Calculated properties

orthorhombic Al2 As1 Sb1 (space group No. 31), [010] axis strained uniaxially by -3% | PBEsol | lowest Γ-point phonon frequency excluding acoustic modes (imaginary reported as negative) 54.10 cm^-1
HfVTiN3 (space group P3m1) | PBE | near-Fermi-level density of states (DOS, window half-width ≈ 0.4 eV) 0.515 states/eV per atom
Pt2HgTe3 (space group P-3m1), -3% biaxial strain in the (0001) plane, other dimensions held | r2SCAN | mean NN distance 2.656 Å | distance from platinum to the closest atom in its first coordination shell 2.611 Å | longest Pt bond length in the first coordination shell 2.847 Å
SnSi5Ge6 (space group P-4m2), +1.12% shear strain between [110] and [001] | PBE (remark: doubtful) | effective mass of electrons 0.29 m0
cubic lead(II) metasilicate (space group No. 221), biaxial ε∥ = +0.8%, (111) plane | PBE+D3(BJ) | calculated minimum direct band gap 3.115 eV
Br1 Mn1 O1, 2D sheet | r2SCAN | mean NN distance 2.148 Å | z_max − z_min of the atomic positions 5.447 Å | cell length a 3.402 Å | b 3.806 Å | average distance from the Mn site to its 4 nearest neighbors 2.033 Å
B2 IrAl, at 8 gigapascals | PET-OMAD-S (machine-learned potential) | volume 13 Å^3/atom
rhombohedral gallium monoarsenide (space group No. 166) | HSE06@PBE | calculated band gap 0.8 eV; vs lab value: GaAs (cubic, F-43m): band gap 1.42 eV (direct)
Mo4GaSe8 (space group F-43m), +1% biaxial strain in the (111) plane, other dimensions held | PET-OMat-S (machine-learned potential) | energy difference ΔE with respect to the unstrained lattice 2.235 meV/atom | average in-plane stress (tensile positive) 1.645 GPa
cubic Ca1 Mn2 O6 Sr1 (space group No. 225) | MACE-MPA-0 (machine-learned potential) (remark: not the ground state) | G_VRH 89.00 GPa | E_VRH 218.3 GPa | stiffness matrix element C11 246.8 GPa | stiffness matrix element C12 76.23 GPa | stiffness matrix element C44 91.56 GPa | νH 0.227
trigonal Cd3 H4 O5 (space group No. 164) | MACE-MPA-0+D3(BJ) (machine-learned potential) | stiffness matrix element C44 4.05 GPa | νH 0.343
tetragonal Hf1 N2 Zr1 (space group No. 123) | PET-OMAD-S (machine-learned potential) (remark: without LO-TO splitting) | ω_max(Γ) 524 cm^-1